At the BEEF-vdW level, Zr5TiPt4Ni2 [Pm] (remark: doubtful: it includes the strain energy of another functional's geometry) shows an energy of mixing from Ti3Pt2Ni and Zr3Pt2Ni in the P21/m structure of 8.743 meV/atom.